DFT results

Q: What does first-order quasi-harmonic phonons in HSE06 (with r2SCAN's k-mesh correction) give for MgHf3N4 (R-3m)?
A: The HSE06 volume at 300 K including vibrational effects is 11.49 Å³/atom and the fraction of the positive expansion contribution compensated by NTE modes (mode Grüneisen parameter γi < 0) at 300 K, calculated with HSE06 is 0.00 %.